Simulation summary

## La2Zn4Ga3Ge (P-4m2)
r2SCAN results
atomic volume: 19.6 Å³/atom